Calculated properties

At the HSE level, the Al–B complex (Al_Si–B_Si) in sinoite (disilicon dinitride oxide) (charge +1, spin 3/2, about C1 symmetry, nucleus: Al with 1 O at 1.67 Å and 3 N at 1.79 to 1.90 Å, part of the defect, 1.89 Å from the atom with the most spin) shows a ²⁷Al quadrupolar coupling constant of -10.4 MHz, a η of 0.67, a net spin within the atom's Voronoi cell of -0.003 electrons, a site-projected net spin of s character (PAW sphere) of -0.006 electrons, a PAW-sphere p spin population of the atom of -0.011 electrons and a d-orbital spin population in the atom's PAW sphere of 0.004 electrons.

At the PBEsol on HSE06 geometries level, the Hf–Si complex (Hf_Al–Si_Al) in theta-aluminum(III) oxide (charge -1, spin 1/2, on the Al site with 4 O at a mean 1.77 Å and the Al site with 6 O at a mean 1.93 Å, about Cs symmetry, nucleus: Al with 6 O at 1.82 to 2.03 Å, 4.59 Å from the atom with the most spin) shows a ²⁷Al quadrupolar coupling constant of -5.54 MHz and a net spin within the atom's Voronoi cell of 0.011 electrons.

According to PBEsol on HSE06 geometries, the Ge–Si complex (Ge_Al–Si_Al) in wurtzite aluminium nitride (space group P63mc) (charge -1, spin 1/2, about Cs symmetry, nucleus: Al with 4 N at 1.87 to 1.92 Å, 2.86 Å from the atom with the most spin, mean of 2 alike) (remark: this charge is never the stable one) has a ²⁷Al quadrupolar coupling constant of -2.71 MHz and a net spin within the atom's Voronoi cell of 0.055 electrons.

According to HSE, Al on In's site next to Ga on In's site in bixbyite In2O3 (space group Ia-3) (charge +1, spin 1/2, on the In site with 6 O at a mean 2.18 Å and the In site with 6 O at a mean 2.19 Å, about C1 symmetry, nucleus: Al with 6 O at 1.91 to 2.05 Å, part of the defect, 1.96 Å from the atom with the most spin) has a ²⁷Al quadrupolar coupling constant of 3.80 MHz, a η of 0.85, a net spin within the atom's Voronoi cell of -0.009 electrons, a site-projected net spin of s character (PAW sphere) of -0.003 electrons, a PAW-sphere p spin population of the atom of -0.004 electrons and a d-orbital spin population in the atom's PAW sphere of -0.002 electrons.

At the r²SCAN on HSE06 geometries level, the Al–N complex (Al_Y–N_O) in cubic yttrium sesquioxide (charge +2, spin 1/2, on the Y site with 6 O at a mean 2.28 Å, about C1 symmetry, nucleus: Al with 3 O at 1.78 to 1.81 Å and 1 N at 1.92 Å, part of the defect, 1.92 Å from the atom with the most spin) (remark: the sign means little, as η is near 1) shows a ²⁷Al quadrupolar coupling constant of -5.80 MHz.

According to DD-PBE0 on HSE06 geometries, Al on Si's site next to C on Si's site in 4H-SiC (space group P63mc) (4H polytype, charge 0, spin 1/2, on the quasi-cubic site of Si and the quasi-cubic site of Si, about C1 symmetry, nucleus: Al with 4 C at 1.95 to 2.16 Å, part of the defect, 2.16 Å from the atom with the most spin) has a ²⁷Al quadrupolar coupling constant of 13.4 MHz and a net spin within the atom's Voronoi cell of 0.043 electrons.